First-principles data

aluminum and vanadium co-doped ZrO2, antipolar orthorhombic phase (Pbca), at 6.25% and 6.25% of cation sites, respectively (0 GPa, Zr28Al2V2O64 quasirandom supercell, single configuration) was studied in r2SCAN+rVV10 (remark: not checked against measurements), where its energy referenced to the monoclinic P2_1/c phase equals 49.1 meV per formula unit.